Crystal; Space group; Functional; Plasma frequency [eV]; Rms Fermi velocity [×10⁵ m/s]; Resistivity times mean free path [×10⁻¹⁶ Ω m²]; Lowest plasma frequency [eV]; Highest plasma frequency [eV]; Resistivity times mean free path along best axis [×10⁻¹⁶ Ω m²]
Sr2Ru12P7; P-6; r²SCAN; 1.65; 1.87; 37.5; 1.01; 2.47; 17.3